First-principles data

[transition-state theory on rev-vdW-DF2//r²SCAN+rVV10 (no better than guessing on published processes)] adsorbate-free Mo(110) against non-crystalline Si3N4 with 4.3 NH2 and 4.3 NH per square nanometre, initial uptake of MoF6 with no inhibitor, precursor pressure at the surface 10 Pa (remark: this method missed its lab check on sticking probabilities; first steps on ideal surfaces, not a film's selectivity; one patch of a glass that a learned potential made; the slab has a lower form; this approach missed its lab check on selectivity; uptake on Mo(110) may be too high): orders of magnitude by which uptake on Mo(110) is faster than on Si3N4 at 250 °C = 2.2, orders of magnitude by which uptake on Mo(110) is faster than on Si3N4 at 400 °C = 2.9, orders of magnitude by which uptake on Mo(110) is faster than on Si3N4 at 550 °C = 3.3